{"compound": "InGaZnO4 in the amorphous state", "system": "O atom (bonded to 4 In; 2.92 Å from the defect) at an O vacancy holding two H (charge 0; as two H on metals; the missing O was bonded to 3 In and 1 Zn; nearest metals In at 2.1 Å, In at 2.3 Å, Zn at 2.3 Å, In at 2.4 Å and Zn at 2.9 Å)", "method": "r2SCAN", "remark": "such values missed their lab check; a learned potential made the glass; includes a lasting rearrangement of the glass", "¹⁷O quadrupole coupling C_Q (eQV_zz/h) [MHz]": 2.48, "EFG tensor asymmetry": 0.69}